Computed values

Calculations on amorphous Al63Si32Ti5 oxide with r²SCAN+rVV10 (remark: a learned potential made the glass; this method failed its lab check; its conductivities tend to be low) yield a kAF (T = 300 K) of 1.13 W/(m K) and a 300 K thermal diffusivity of 0.523 mm²/s.